First-principles data

PdPt2NiSi4 (Pm, monoclinic) / PBEsol+SOC / theoretical VBM–CBM gap 0.0 eV
Bi2OSCl2 (P-4m2, tetragonal) / PBE0@PBE / theoretical VBM–CBM gap 3.0 eV
ordered Ge1.5Si1.5N4 (P-6, hexagonal), -0.75% biaxial strain in the (0001) plane / HSE06@PBE / theoretical VBM–CBM gap 4.7 eV
TiNbAlC (P-6m2, hexagonal) / WC / theoretical VBM–CBM gap 0.0 eV